Cd4MnTeSe4 (I-4); r2SCAN+rVV10; energy separation to the next conduction band at the CBM: 3.47 eV; closest approach in energy of the top valence band to the next lower band around the VBM: 0.00 eV; smallest principal effective mass of holes: 0.73 m_0; m_h* along the heaviest direction: 0.73 m_0; splitting between the spin-up and spin-down valence band maxima: 0.67 eV; vertical energy spacing from the valence band edge to the next band below: 0.00 eV
Rb4Hf4SnO12 (P-3m1); G0W0 from r2SCAN (with r2SCAN's spin-orbit coupling added); calculated smallest direct gap from G0W0 with spin-orbit coupling: 5.91 eV; lowest direct bandgap relative to the fundamental bandgap (one-shot GW with spin-orbit interaction): 0.00 eV
PbThO4 (P21/c); HSE06+D3; V/N: 14.1 Å³ per atom
BiSb3O4(AsO4)4 (P1); r2SCAN+D4; calculated band gap: 2.18 eV